tungsten oxide (WO3) (P-421m) (-2% biaxial strain parallel to (001)) was studied in DFT (PBE) (remark: doubtful), where its mh* (harmonic average over directions) equals 1.625 m0.